{"compound": "a single Ru adatom on Mo(110) with Zr in a quarter of its top layer", "method": "r2SCAN+rVV10", "remark": "the added element's arrangement is assumed", "distance to the closest Mo atom at the transition state for the easiest surface hop [Å]": 2.22, "height h at the TS of the most favorable hop, above the top atom of the clean surface [Å]": 1.61, "Bader charge at the saddle point for the most favorable hop [e]": -0.69, "absolute Hirshfeld spin moment of the adatom at the saddle point of the easiest hop [Bohr magnetons]": 0.00}